Computed values

(112̄0) Cd₂PI surface [P3m1, trigonal], 8.7 Å thick film | PBE+D3(BJ) | IP 5.3 eV
ordered Cs₂Sb₁.₅As₀.₅P [Cm, monoclinic] | r²SCAN (remark: doubtful: it includes the strain energy of another functional's geometry) | E_form -0.5 eV atom⁻¹
(010) ordered Sc₀.₅Al₀.₅N surface [Pna2₁, orthorhombic], 6.8 Å thick film | r2SCAN+rVV10 | IP 4.8 eV
InSc₂Y₂N₅ [I4mm, tetragonal] | PBEsol (remark: doubtful: the gap is so narrow that the bands may be inverted) | hole eff. mass (directional harmonic avg.) 0.379 m0
(110) Ru₂NbTi surface [P4/mmm, tetragonal], 4.4 Å thick film | r²SCAN | density of states within about 0.2 eV of the Fermi energy 0.829 states/eV per atom
(112̄0) NaNCO surface [R3m, rhombohedral], 6.9 Å thick film | LDA | surface energy 0.3 J/m2
(100) TiGeSi surface [Fdd2, orthorhombic], 4.9 Å thick film | PET-OMAD-S (machine-learned potential) | surface energy 1.4 J/m2
BiSbSeTe₂ [C2/m, monoclinic], 2D slab, 2-layer slab | r2SCAN+rVV10 | IP 5.1 eV
niobium subcarbide, (101̄0) slab, thickness ≈ 11 Å, W substituted for the outermost Nb | PBE | mean nearest-neighbor separation 2.149 angstrom | thickness between the outermost atoms 9.154 angstrom | dNN between a substituted site and the rest of the film 2.048 angstrom
Al₆Co₅Ru [P4/mmm, tetragonal], point defect Oᵢ⁰, supercell of 24 atoms | r2SCAN+rVV10 | density of states within about 0.4 eV of the Fermi energy 0.349 states/eV per atom
(100) Si₃GeSn₂ surface [Imm2, orthorhombic], hydrogen-terminated film, 4.1 Å thick | PBEsol | slab thickness between the outermost non-H nuclei 2.342 angstrom | shortest distance between non-H atoms 2.332 angstrom
(110) magnesium telluride surface [F4̄3m, cubic], 4.6 Å thick film | PBE | computed minimum direct band gap 2.902 eV [lab value: bulk MgTe (zincblende, F-43m): band gap 3.4 eV (direct, low temperature)]